- amorphous Al2O3 with 7.2 OH per nm², reaction O-H* + MoO2Cl2 → O-MoO2Cl* + HCl at a full inhibitor layer of CF3COOH (bound by CF3COOH + OH* → C2O2F3* + H2O; 3.6 per nm²), 1.11 nm² cell: HSE06-D3(BJ)//r²SCAN+rVV10 (remark: not checked against measurements; an unconfirmed saddle; one patch of a glass that a learned potential made; the slab has a lower form) transition-state energy referenced to the reactants at infinite separation 0.82 eV, activation barrier relative to the adsorbed state 1.53 eV
- otherwise Cl-covered Si(001)-2×1, reaction H2Se(g) → SeH* + H* (dissociative adsorption) at the two atoms of one dimer (bare Si and bare Si), 2.36 nm² cell: r²SCAN+rVV10 (remark: not checked against measurements) adsorption energy before reaction (negative if bound) -1.21 eV, product energy referenced to the separated reactants -2.92 eV